DFT results

## InGa3N4 (space group Cm)
DFT-HSE06 results
formation energy: -0.3 eV/atom

## MgAlAsSe (space group Pmn21)
r²SCAN+rVV10 results
formation energy: -1.0 eV/atom

## HfGeO4 (space group I41/a)
r²SCAN+rVV10 results
formation energy: -2.9 eV/atom

## Zn4Sn3O10 (space group Pmn21)
DFT-r2SCAN results
formation energy: -1.7 eV/atom

## FeAu2CrO4 (space group R-3m)
r²SCAN+U results
formation energy: -1.3 eV/atom

## V6O13 (space group Fmmm)
DFT-r2SCAN results
formation energy: -2.6 eV/atom
experimental value: V6O13 (C2/m): formation enthalpy = -4420 kJ/mol (298 K)

## Y3PS3 (space group R3c)
DFT-r2SCAN results
formation energy: -2.2 eV/atom

## TiFeRuSi (space group F-43m)
DFT-r2SCAN results
formation energy: -0.7 eV/atom

## ScZrNb4Cu3 (space group Fmmm)
DFT-r2SCAN results
formation energy: 0.0 eV/atom

## Al2VO5 (space group Cmcm)
r²SCAN+U results
formation energy: -3.0 eV/atom

## NaYAg3Sc3Se8 (space group R-3m)
DFT-r2SCAN results
formation energy: -1.4 eV/atom

## wurtzite InN (space group P63mc)
DFT-r2SCAN results
formation energy: -0.1 eV/atom
experimental value: formation enthalpy = -4.6 kcal/mol (wurtzite, 298 K)

## Cs2RbGaOS2 (space group P21/c)
DFT-r2SCAN results
formation energy: -1.5 eV/atom

## La2Zr3N6 (space group C2/m)
DFT-HSE06 results
formation energy: -1.6 eV/atom

## HgGe22P6H6 (space group R-3)
DFT-r2SCAN results
formation energy: 0.1 eV/atom

## AlSbTeS2 (space group Cmc21)
optB88-vdW results
formation energy: -0.6 eV/atom

## Cu(BF4)F (space group C2/c)
r²SCAN+U+rVV10 results
formation energy: -2.6 eV/atom

## LiWRuRh (space group F-43m)
DFT-HSE06 results
formation energy: -0.3 eV/atom

## LuAuO2 (space group R-3m)
DFT-r2SCAN results
formation energy: -2.4 eV/atom

## wurtzite FeN (space group P63mc)
DFT-PBEsol results
formation energy: -0.2 eV/atom

## Li2AgIn2AlTe6 (space group I-42d)
DFT-r2SCAN results
formation energy: -0.7 eV/atom

## ZrZn (space group Pm-3m)
DFT-r2SCAN results
formation energy: -0.3 eV/atom

## OsSi2 (space group Cmce)
DFT-r2SCAN results
formation energy: -0.5 eV/atom
experimental value: formation enthalpy = -24.6 kcal/mol (298 K)

## NiPd4O5 (space group Cccm)
r²SCAN+U results
formation energy: -0.7 eV/atom

## Cs2Hf3O6(O2) (space group P21/m)
r²SCAN0 results
formation energy: -3.0 eV/atom

## Bi3Pt3O11 (space group Pn-3)
DFT-r2SCAN results
formation energy: -1.0 eV/atom

## LaZrN2 (space group R-3m)
DFT-r2SCAN results
formation energy: -1.8 eV/atom

## AuO (space group P42/mmc)
DFT-r2SCAN results
formation energy: 0.1 eV/atom

## Ca2CdSb2 (space group Pnma)
HSE06+D3 results
formation energy: -0.9 eV/atom

## IrTe2 (space group C2/m)
vdW-DF-cx results
formation energy: -0.3 eV/atom

## Pd2AgAu2 (space group Cmmm)
DFT-r2SCAN results
formation energy: -0.1 eV/atom

## InSb2O6 (space group P42/mnm)
DFT-PBEsol results
formation energy: -1.5 eV/atom